{"compound": "As vacancy near the Al2O3/GaAs(001) interface with As termination", "system": "6.5 Å into the GaAs from interface 1, the upper As-terminated (001) face of GaAs against Al2O3, at a site bonded to 4 Ga", "method": "HSE06 hybrid DFT", "remark": "one site in one model; one charge is only metastable; this method missed its lab check", "Fermi level position above the GaAs VBM where the stable charge state changes between +3 and +1 [eV]": -0.14, "E_c − E(+3/+1), GaAs [eV]": 1.39, "ε(+3/+1) − E_VBM, a-Al2O3 [eV]": 3.80, "E_CBM(a-Al2O3) − ε(+3/+1) [eV]": 1.64, "Fermi level position above the GaAs VBM where the stable charge state changes between +2 and +1 [eV]": -0.37, "E_c − E(+2/+1), GaAs [eV]": 1.62}